Calculated properties

1. Si0.5Ge0.5(100)-(2×1) with one H on each dimer atom, then H replaced by Cl at 3.3 per nm², recoil ejection of SiCl from the surface, 9.558 eV recoil along the outward surface normal applied to SiCl as a unit, 2 Si-Si and 1 Si-Ge surface bonds, Si 2.00 Å beneath the topmost atom, 1.22 nm² supercell, T = 0 K, single MD trajectory: r2SCAN molecular dynamics potential energy gained by the system at time 108.08 fs 7.08 eV, potential energy gained by the system at time 134.48 fs 7.30 eV
2. monoclinic-phase HfO2(-111) without adsorbates, one impact of a neutral 25 eV Ar atom, polar angle 30° from the surface normal, flight line 1.97 Å from O 1.0 Å down from the top and 0.48 Å from Hf 1.5 Å down from the top, slab temperature 0 K, depth = distance below the highest host atom, negative if above: r2SCAN molecular dynamics (remark: one trajectory, not a mean) potential energy gained by the system at time 134.3 fs 7.55 eV, potential energy gained by the system at time 218.3 fs 5.33 eV